ML WSi2N4 in contact with Re (0001) / r2SCAN+rVV10 / unrelaxed work of separation: 0.500 J/m² / spacing: 3.18 Å / work function of the contact: 5.04 eV / change of vacuum level on adding the sheet: -1.28 eV
ML BiOI in contact with Zn (0001) / r2SCAN+rVV10 / unrelaxed work of separation: 0.305 J/m² / spacing: 3.52 Å / work function of the contact: 4.34 eV / change of vacuum level on adding the sheet: 0.111 eV
monolayer WSe2 on 1T-TaS2 / r2SCAN+rVV10 / unrelaxed work of separation: 0.353 J/m² / spacing: 3.20 Å / work function of the contact: 5.20 eV / change of vacuum level on adding the sheet: -0.193 eV
ML MoTe2 in contact with Ti (10-11) / r2SCAN+rVV10 / unrelaxed work of separation: 1.79 J/m² / spacing: 2.37 Å / work function of the contact: 4.07 eV / change of vacuum level on adding the sheet: 0.237 eV
ML MoSSe (Se side down) in contact with Y (0001) / r2SCAN+rVV10 / unrelaxed work of separation: 1.62 J/m² / spacing: 2.46 Å / work function of the contact: 3.33 eV / change of vacuum level on adding the sheet: 1.67 eV
ML GeSe in contact with Ti (10-10) / r2SCAN+rVV10 (remark: the sheet didn't stay whole) / unrelaxed work of separation: 4.67 J/m² / spacing: 1.46 Å / work function of the contact: 3.93 eV / change of vacuum level on adding the sheet: 0.678 eV
monolayer MoSi2N4 on TiSe2 / r2SCAN+rVV10 / unrelaxed work of separation: 0.297 J/m² / spacing: 3.37 Å / work function of the contact: 5.44 eV / change of vacuum level on adding the sheet: -0.161 eV
ML PdSe2 in contact with W (100) / r2SCAN+rVV10 (remark: the sheet didn't stay whole) / unrelaxed work of separation: 5.90 J/m² / spacing: 1.88 Å / work function of the contact: 4.19 eV / change of vacuum level on adding the sheet: 0.901 eV
ML BiOCl in contact with Ag (111) / r2SCAN+rVV10 / unrelaxed work of separation: 0.383 J/m² / spacing: 2.92 Å / work function of the contact: 4.62 eV / change of vacuum level on adding the sheet: -0.239 eV
ML WSi2N4 in contact with Bi (01-12) / r2SCAN+rVV10 / unrelaxed work of separation: 0.294 J/m² / spacing: 3.70 Å / work function of the contact: 4.19 eV / change of vacuum level on adding the sheet: -0.304 eV
monolayer antimonene on NiAl(110) / r2SCAN+rVV10 / unrelaxed work of separation: 1.14 J/m² / spacing: 2.42 Å / work function of the contact: 4.89 eV / change of vacuum level on adding the sheet: -0.665 eV
ML phosphorene in contact with RuO2 (110) / r2SCAN+rVV10 (remark: the sheet didn't stay whole) / unrelaxed work of separation: 1.87 J/m² / spacing: 1.57 Å / work function of the contact: 5.46 eV / change of vacuum level on adding the sheet: -1.09 eV